When the (3 2 1) face of A15 Nb3Ge is calculated with DFT-r2SCAN, the surface energy γ is 2.09 J m⁻².
When Cu2CoO4 (Fd-3m) is calculated with HSEsol, the net magnetization is 0.14 μB/atom.
We ran DFT-r2SCAN on the (010) surface of LaV3O9 (P21/m) and found that its surface energy γ is 0.53 J m⁻².
We ran DFT-r2SCAN on BaB2Se6 (Cmce) and found that its density is 4.55 g cm⁻³, its energy relative to competing phases is 4 meV per atom and its cohesive energy is 3.98 eV/atom.
When NaGeSbO5 (C2/c) is calculated with DFT-HSE06, the calculated direct gap E_g^dir is 4.14 eV.
When PbTi3O7 (P21/m) is calculated with r2SCAN, from the elastic constants, the longitudinal sound velocity v_l (polycrystalline average) is 6.58 km s⁻¹, the shear-wave speed in the polycrystal is 3.57 km s⁻¹ and the elastic Debye temperature is 513 K.
When SrNi2Ge (P63/mmc) is calculated with DFT-r2SCAN, the incompressibility is 81 GPa.
When NiSb3 (Im-3) is calculated with DFT-r2SCAN, the ΔH_f is -0.13 eV/atom.
We ran DFT-r2SCAN on akimotoite (MgSiO3) and found that its calculated energy gap is 7.10 eV. Measurements on MgSiO3 (enstatite, Pbca) find a band gap of 8.8 eV (300 K, normal-incidence specular reflectance).
When CuInSiTe4 (I-4) is calculated with DFT-HSE06, the calculated direct gap E_g^dir is 1.86 eV and the calculated band gap with SOC is 1.28 eV.
When Zr3SnO8 (P-43m) is calculated with DFT-r2SCAN, the density is 6.41 g cm⁻³, the energy relative to competing phases is 48 meV per atom and the cohesive energy is 6.81 eV/atom.
We ran DFT-r2SCAN on Cu2ZrSn (P63/mmc) and found that its net magnetization is 0.00 μB/atom.
We ran DFT-r2SCAN on Sc2(SeO3)3 (P63/m) and found that its shear modulus of elasticity is 13 GPa and its modulus of elasticity in tension is 31 GPa.
When schafarzikite-type NiSb2O4 is calculated with DFT-HSE06, the K_HSE06 is 60 GPa, the elastic shear modulus μ at the HSE06 level is 22 GPa and the elastic modulus E at the HSE06 level is 59 GPa.
When Sc3SiTe2 (C2/m) is calculated with DFT-r2SCAN, the net magnetization is 0.00 μB/atom.
When ilmenite-type MgGeO3 (R-3) is calculated with DFT-r2SCAN, the incompressibility is 188 GPa. When it is measured, the bulk modulus is 187 GPa (ilmenite, powder, isothermal, K' assumed 4, cubic anvil press XRD).
When Ti3Nb13 (Amm2) is calculated with DFT-r2SCAN, the ΔH_f is 0.02 eV/atom.
When NaInSn2 (P212121) is calculated with DFT-r2SCAN, the shear modulus of elasticity is 20 GPa and the modulus of elasticity in tension is 51 GPa.
We ran DFT-r2SCAN on the (2-1-12) surface of Na4Mg(SCN)6 (P-31c) and found that its surface energy γ is 0.24 J m⁻².
We ran DFT-r2SCAN on Bi12GeO20 (I23) and found that its density is 9.10 g cm⁻³, its energy relative to competing phases is -19 meV per atom and its cohesive energy is 4.03 eV/atom. Experimentally, it has a density of 9.2 g/cm³ (cubic, X-ray density).
We ran DFT-r2SCAN on FeGaSi (Fddd) and found that its average volume per atom is 13.3 Å³/atom.
We ran r2SCAN+U on MgFeGe2O6 (C2/c) and found that its average volume per atom is 11.2 Å³/atom.
When Cs3NaPb4 (Cmcm) is calculated with DFT-HSE06, the calculated direct gap E_g^dir is 1.12 eV and the calculated band gap with SOC is 0.80 eV.
We ran DFT-r2SCAN on Sr3NiNb2O9 (P-3m1) and found that its net magnetization is 0.00 μB/atom.